First-principles data

Task: estimate the PBEsol result for the band of the O-H stretch of weakly hydrogen-bonded OH bonded to Si (the higher in wavenumber of 2 such; one mode per cell) at the reacting site after the step O-MoOCl3* + NH3 → O-MoOCl2(NH2)* + HCl (earlier: MoOCl4 binds at O-H and loses Cl as HCl) on α-cristobalite SiO2(101) with 4.9 single silanols per nm² (1.6 nm² cell) (remark: such values missed their lab check in r2SCAN+rVV10; the product may have lower forms).
Answer: harmonic wavenumber 3605 cm^-1